formula & system & method & remark & Mo-O separation at the saddle point for the dissociating bond [Å] & Q$_{ads}$^TS (Bader, net) [e] & ΔZPE‡ (forward) [eV] \\
\hline
reaction MoO* → Mo* + O* on Mo(110) precovered with 10.7 O per nm² & supercell area of 1.12 nm² & rev-vdW-DF2 & the layer has a lower arrangement that the search missed; the saddle has no imaginary mode on a rigid slab; the layer rearranges into a higher form than its reference, and a lower one may exist & 2.82 & -0.82 & -0.02 \\